compound, case, method, remark, "E_TS(covered) − E_TS(clean), both relative to the gas phase [eV]"
dissociation of adsorbed RuH2(PF3)4 into adsorbed RuH2(PF3)3 and PF3 on Al-terminated RuAl(100) with 13.6 preadsorbed H atoms per nm², 1.61 nm² of surface per periodic cell, RPBE//rev-vdW-DF2, "only an estimate, as no saddle converged; the clean surface's value is doubtful", 0.41
"Si2Cl6* → 2 SiCl3* step on TiSi2(111) (C54 phase, Si-terminated) at a precoverage of 3.7 N(CH3)2 per nm²", 1.36 nm² of surface per periodic cell, r2SCAN+rVV10//rev-vdW-DF2, "the same calculation in rev-vdW-DF2 missed its lab check on clean surfaces' barriers; only an estimate, as no saddle converged; the clean surface's value is doubtful; it binds differently on the clean surface", 1.24
the reaction Ru(acac)3* + O* → Ru(CH3C(O)CHC(CH2)O)(acac)2* + OH* on Ru(0001) precovered with 5.0 O per nm², "1.59 nm² cell, acac: acetylacetonate", rev-vdW-DF2, this method missed its lab check on clean surfaces' barriers; the clean surface's cell may differ in width, 0.92
the reaction Co(CO)3(NO)* → Co(CO)3* + NO* on Si-terminated CoSi2(111) precovered with 5.4 N per nm², 1.12 nm² cell, RPBE//rev-vdW-DF2, "the layer has a lower arrangement that the search missed; the barrier may be too high, as the path starts above the reactants' lowest state; the saddle has no imaginary mode on a rigid slab; the surface itself rearranges; the layer rearranges into a higher form than its reference, and a lower one may exist; may include a further rebuilding of the surface; the layer is metastable; the clean surface's value is doubtful; it binds differently on the clean surface", -0.15
the reaction AlH3(N(CH3)3)* → AlH2(N(CH3)3)* + H* on Al/Ni-terminated NiAl(110) precovered with 3.0 Me-amd per nm², "1.64 nm² cell, Me-amd: N,N'-dimethylacetamidinate", optB88-vdW//rev-vdW-DF2, the same calculation in rev-vdW-DF2 missed its lab check on clean surfaces' barriers; getting through the layer probably has a higher barrier; it binds differently on the clean surface; the clean surface's cell may differ in width, 1.54
SiHCl3* dissociation into SiCl3* and H* on Si-terminated NbSi2(10-12) with 9.1 preadsorbed Cl atoms per nm², 1.53 nm² of surface per periodic cell, optB88-vdW//rev-vdW-DF2, "the same calculation in rev-vdW-DF2 missed its lab check on clean surfaces' barriers; the layer has a lower arrangement that the search missed; the surface itself rearranges; counts from the reactant's rearranged layer; the top may be too high, as its layer is in a higher form than the reactant's; the search may have missed a lower arrangement of the layer; may include a further rebuilding of the surface; the clean surface's value is doubtful", 1.71
SiH4* → SiH3* + H* over Si-terminated tetragonal MoSi2(112) in the presence of 9.7 CO per nm², 1.24 nm² of surface per periodic cell, RPBE//rev-vdW-DF2, the layer has a lower arrangement that the search missed; the surface itself rearranges; may include a further rebuilding of the surface; it binds differently on the clean surface; the top lies below the separated reactants or products, 0.98
"Rh(CH2CHCH2)(CO)2* → Rh(CH2CHCH)(CO)2* + H* elementary reaction on Si-terminated MnP-type RhSi ((011) facet, axes b < a < c) with an Rh precoverage of 20.2 per nm²", 1.58 nm² of surface per periodic cell, r2SCAN+rVV10//rev-vdW-DF2, "the same calculation in rev-vdW-DF2 missed its lab check on clean surfaces' barriers; the barrier may be too high, as the path starts above the reactants' lowest state; it binds differently on the clean surface", -2.61
dissociation N2H4* → NH2NH* + H* on the Mo(110) surface precovered with 1.1 toluene molecules per nm², 1.75 nm² of surface per periodic cell, optB88-vdW//rev-vdW-DF2, the same calculation in rev-vdW-DF2 missed its lab check on clean surfaces' barriers; the clean surface's cell may differ in width, 0.12
reaction Al(CH3)3* → Al(CH3)2* + CH3* on Al-terminated γ-TiAl(110) precovered with 6.6 I per nm², 1.37 nm² of surface per periodic cell, rev-vdW-DF2, "this method missed its lab check on clean surfaces' barriers; the saddle has no imaginary mode on a rigid slab; the surface itself rearranges; the layer rearranges into a higher form than its reference, and a lower one may exist; may include a further rebuilding of the surface; getting through the layer probably has a higher barrier; it binds differently on the clean surface", 2.13
"transfer of one hydrogen atom from CoH(PF3)4* to the surface, leaving Co(PF3)4*, on Cl-modified CoSi(100) (Co/Si-terminated, 6.4 preadsorbed Cl/nm²)", 1.56 nm² of surface per periodic cell, r2SCAN+rVV10//rev-vdW-DF2, the same calculation in rev-vdW-DF2 missed its lab check on clean surfaces' barriers; the slab's lower magnetic state isn't used; the clean surface's value is doubtful, 1.13
the reaction N2H4* → NH2NH* + H* on Rh(211) precovered with 1.7 hfac per nm², "1.78 nm² cell, hfac: hexafluoroacetylacetonate", r2SCAN+rVV10//rev-vdW-DF2, "the same calculation in rev-vdW-DF2 missed its lab check on clean surfaces' barriers; the layer has a lower arrangement that the search missed; the barrier may be too high, as the path starts above the reactants' lowest state; the layer rearranges into a higher form than its reference, and a lower one may exist; the search may have missed a lower arrangement of the layer; the slab's lower magnetic state isn't used; the clean surface's cell may differ in width", -0.01